DFT results

HISS+SOC predicts that PtRhNiAl3 (P4mm, no. 99) (+1.2% [110] uniaxial strain) has a theoretical electronic band gap of 0.00 eV.
rev-vdW-DF2 predicts that TiSn2S3Se3 (R3, no. 146) (+1% [11-20] uniaxial strain) has a theoretical electronic band gap of 0.00 eV.